DFT results

DFT (r2SCAN) gives a Zn atom (bonded to 2 O and 2 H; to 3 O without the defect; 1.61 Å from the defect) at an O vacancy holding two H (charge 0; as two H on metals; the missing O was bonded to 3 Zn; nearest metals Zn at 1.6 Å, Zn at 2.1 Å, Zn at 2.3 Å, Zn at 3.1 Å and In at 3.7 Å) in amorphous InGaZnO$_4$ cooled from the melt at 270 K/ps (remark: not checked against measurements; a learned potential made the glass; with the core hole its sign may differ) an initial-state zinc 1s core-electron binding energy minus its mean value in the film without defects of 1.05 eV and a change in the atom's initial-state Zn 1s binding energy on introducing the defect of 0.46 eV.